{"compound": "La2MgVO6", "space_group": "R-3", "system": "(11-20)-oriented surface, O-terminated, with O and O beneath", "method": "r2SCAN+U", "shift of the outer O atoms toward the vacuum, relative to the slab midplane [Å]": -0.27}
{"compound": "Ba5SrO6", "space_group": "C2/m", "system": "(010)-oriented surface, Ba2O2-terminated, with BaSrO2 beneath", "method": "r2SCAN meta-GGA", "shift of the outer O atoms toward the vacuum, relative to the slab midplane [Å]": -0.26, "shift of the outer Ba atoms toward the vacuum, relative to the slab midplane [Å]": -0.05}
{"compound": "TcSbO2F8", "space_group": "P21/c", "system": "(10-1)-oriented surface, terminated by O (out of OF2), with O, F (out of OF2), Tc (out of TcF), 2 F, F, 2 F, F (out of TcF), OF (out of OF2), Sb, O, Sb, 2 F (out of OF2) and TcF beneath", "method": "r2SCAN+rVV10", "shift of the outer O atoms toward the vacuum, relative to the slab midplane [Å]": -0.10}
{"compound": "FeB-type YNi", "system": "(101)-oriented surface, Y-terminated, with Y and Ni beneath", "method": "r2SCAN meta-GGA", "shift of the outer Y atoms toward the vacuum, relative to the slab midplane [Å]": -0.23}
{"compound": "HoZn3", "space_group": "Pnma", "system": "(101)-oriented surface, Zn-terminated, with Ho beneath", "method": "r2SCAN meta-GGA", "shift of the outer Zn atoms toward the vacuum, relative to the slab midplane [Å]": -0.20}
{"compound": "LaPdGa6", "space_group": "P4/mmm", "system": "(001)-oriented surface, terminated by a half-occupied layer of La, with Ga beneath", "method": "r2SCAN meta-GGA", "shift of the outer La atoms toward the vacuum, relative to the slab midplane [Å]": -0.37}
{"compound": "BaZnTe2O7", "space_group": "Ama2", "system": "(010) surface, ending in Ba over 2 O", "method": "r2SCAN meta-GGA", "shift of the outer Ba atoms toward the vacuum, relative to the slab midplane [Å]": -0.51}
{"compound": "Li3Ga(BO3)2", "space_group": "P-1", "system": "(011)-oriented surface, Li-terminated, with LiO2 beneath", "method": "r2SCAN meta-GGA", "shift of the outer Li atoms toward the vacuum, relative to the slab midplane [Å]": -0.13}
{"compound": "BaPt2S3", "space_group": "P41212", "system": "(100)-oriented surface, Pt-terminated, with S beneath", "method": "r2SCAN meta-GGA", "shift of the outer Pt atoms toward the vacuum, relative to the slab midplane [Å]": -0.24}
{"compound": "BaY2ZnO5", "space_group": "Pnma", "system": "(100)-oriented surface, terminated by 2 O, with Y beneath", "method": "r2SCAN meta-GGA", "shift of the outer O atoms toward the vacuum, relative to the slab midplane [Å]": -0.06}
{"compound": "Ba2GeAs2", "space_group": "P21/c", "system": "(001)-oriented surface, Ge-terminated, with Ba beneath", "method": "r2SCAN+rVV10", "shift of the outer Ge atoms toward the vacuum, relative to the slab midplane [Å]": -0.43}
{"compound": "BaMg2OsH8", "space_group": "P42/mmc", "system": "(001)-oriented surface, terminated by a half-occupied layer of BaH2, with H beneath", "method": "r2SCAN meta-GGA", "shift of the outer Ba atoms toward the vacuum, relative to the slab midplane [Å]": -0.27, "shift of the outer H atoms toward the vacuum, relative to the slab midplane [Å]": 0.01}
{"compound": "Sr2CaSbN", "space_group": "P4/mmm", "system": "(001)-oriented surface, terminated by a half-occupied layer of Sr2N, with CaSb beneath", "method": "r2SCAN+rVV10", "shift of the outer N atoms toward the vacuum, relative to the slab midplane [Å]": -0.21}
{"compound": "NbO2", "space_group": "I41/amd", "system": "(103) surface, ending in NbO over O", "method": "r2SCAN meta-GGA", "shift of the outer O atoms toward the vacuum, relative to the slab midplane [Å]": 0.37, "shift of the outer Nb atoms toward the vacuum, relative to the slab midplane [Å]": -0.14}
{"compound": "CeSn3", "space_group": "Pm-3m", "system": "(100)-oriented surface, terminated by a half-occupied layer of CeSn, with 2 Sn beneath", "method": "r2SCAN meta-GGA", "shift of the outer Ce atoms toward the vacuum, relative to the slab midplane [Å]": -0.39, "shift of the outer Sn atoms toward the vacuum, relative to the slab midplane [Å]": -0.25}
{"compound": "Ta2S", "space_group": "Pbcm", "system": "(001) surface, ending in half a plane of S over Ta", "method": "r2SCAN meta-GGA", "shift of the outer S atoms toward the vacuum, relative to the slab midplane [Å]": -0.10}